Computed values

We ran RPBE ΔSCF on r²SCAN+rVV10 geometries on a Si atom (in SiH3; bonded to 3 H, and to 2 Si and 2 Ti of the surface) of reacted Si2H6 (split into 2 × SiH3 (on Si and Ti)) on bare C54-TiSi2(001) (coverage 0.64 per nm²) (remark: its lab check passed, but had no case like this; the thin slab distorts; the surface is metastable, as it has a lower form; other products may be lower) and found that its Si 2p3/2 BE (vs. EF, one-point calibration to experiment) is 100.18 eV and its Si 2p3/2 core-level shift with respect to the substrate line is 1.10 eV.
When an N atom (bonded to 2 C and Hf; one of 2 alike) of intact adsorbed HfCp(NMe2)3 on bare NiAl(110) (coverage 1.08 per nm²) is calculated with RPBE ΔSCF on r²SCAN+rVV10 geometries (remark: its lab check passed, but had no case like this; the hole is probably overscreened in this small cell; a charge-transfer final state, so the main line may lie higher), the N 1s BE (vs. EF, one-point calibration to experiment) is 399.06 eV.